Crystal; Symmetry; System; Theory; Computed Eg [eV]; lab value
WMo3S3Te5; Pm; (001) biaxial strain, ε = -0.8%; HSE06@PBE; 1.21; -
sinoite (Si2N2O); -; -; PBE; 5.02; -
PdCoPt3Ni3; P-4m2; -; r²SCAN; 0.00; -
Li2MnF6; P-3m1; -; HSE03; 4.62; -
MgSi2; R-3m; -0.8% [0001] uniaxial strain; r²SCAN; 0.00; -
γ-Si3N4; Fd-3m; -; HSE06; 4.75; band gap 4.8 eV (c (cubic))
TiVO4; Imm2; -; RPBE; 0.00; -
Ga3BAs4; P-43m; -; r²SCAN; 0.80; -